First-principles data

According to RPBE//rev-vdW-DF2, the step from cyclo[C(CHCH₃)CHCHCHCHCH]* and O* (initial state) to cyclo[C(CHCH₂)CHCHCHCHCH]* and OH* (final state) on the Mo(110) facet (remark: not checked against measurements) has a reaction energy (each species adsorbed separately) of 0.51 eV.

At the HSE06-D3(BJ)//r2SCAN+rVV10 level, the reaction O-H* + Hf(NMe2)4 → O-Hf(NMe2)3* + HNMe2 (Hf(NMe2)4 = tetrakis(dimethylamido)hafnium) at a full inhibitor layer of pyrrole (bound by pyrrole + OH* → C4H4N* + H2O; 3.3 per nm²) on amorphous HfO₂ surface with an OH density of 6.7 nm⁻² (surface cell area 1.19 nm²) (remark: not checked against measurements; one patch of a glass that a learned potential made) shows a reaction energy (from the separated reactants to the adsorbed products) of -0.40 eV and a reaction energy (from the separated reactants to the separated products) of -1.01 eV.

According to rev-vdW-DF2, AlH(CH₃)F(a) → Al(CH₃)F(a) + H(a) on RhAl(110)-Al/Rh (remark: this method puts whole depositions too far uphill) has a reaction energy (each species adsorbed separately) of 0.03 eV.

According to r2SCAN+rVV10, the etch step (*Si)GeH2(OH) → *Si(OH) + GeH2(g) (GeH2 leaving) on (111)-oriented silicon in which every top surface atom carries one H atom (cell area 1.15 nm²) (remark: this method missed its lab check on desorption) has a reaction energy (to the separated products) of 1.67 eV.

According to RPBE//rev-vdW-DF2, PF₃* → PF₂* + F* on Ru(0001) (remark: not checked against measurements) has a reaction energy (each species adsorbed separately) of 0.13 eV.

At the r2SCAN+rVV10//rev-vdW-DF2 level, the reaction NiCl* → Ni* + Cl* on Al/Ni-terminated NiAl(110) precovered with 7.5 AlCl per nm² (0.94 nm² cell) (remark: this method puts whole depositions too far uphill; the layer rearranges into a higher form than its reference, and a lower one may exist; an adsorbed state may be short-lived) shows a reaction energy (each species adsorbed separately) of -0.88 eV.

According to RPBE//rev-vdW-DF2, NHN* → N₂* + H* on Ni(111) (remark: not checked against measurements) has a reaction energy (each species adsorbed separately) of -1.27 eV.

According to r2SCAN+rVV10//rev-vdW-DF2, the reaction between adsorbed H₂O and one oxygen adatom giving 2 surface-bound OH species on the silicon-terminated (10-12) face of NbSi₂ (remark: not checked against measurements; the surface itself rearranges) has a reaction energy (each species adsorbed separately) of -0.74 eV.

At the r2SCAN+rVV10 level, the reaction Ge-S + HF → Ge-F + H-S of one molecule with one Ge-S bond in amorphous GeS2 (at one 2.35 Å bond picked for a low transition state, with the attacked Ge bonded to 2 S, and the leaving S to 2 Ge at an angle of 83° to the bond) (remark: this method missed its lab check on reaction energies; a learned potential made the glass; the attacked bond doesn't fully break) shows a reaction energy (from the free gas and the empty glass, negative if favourable) of -0.54 eV.

According to r2SCAN+rVV10, the reaction Si-O + NH3 → Si-NH2 + H-O of one molecule with one Si-O bond in standard-density a-SiO₂ network prepared by the bond-switch technique (one site chosen for a low-lying TS, d(Si–O) = 1.63 Å, ∠Si–O–Si = 133°, 4 O on the attacked Si, 2 Si on the leaving O) (remark: this method missed its lab check on reaction energies; the glass is a bond-switching model) has a reaction energy (from the free gas and the empty glass, negative if favourable) of -0.05 eV.

At the rev-vdW-DF2 level, the reaction H2* + Br* → HBr* + H* on Si-terminated TiSi(210) (axes b < c < a) (remark: not checked against measurements) shows a reaction energy (each species adsorbed separately) of 1.16 eV.

According to ωB97M-V//r2SCAN+rVV10, the reaction O-H* + SiMe2Cl2 → O-SiMe2Cl* + HCl (SiMe2Cl2 = dichlorodimethylsilane) on amorphous Al2O3 with 7.2 OH per nm² (1.11 nm² cell) (remark: not checked against measurements; one patch of a glass that a learned potential made; the slab has a lower form) has a reaction energy (from the separated reactants to the separated products) of -0.62 eV.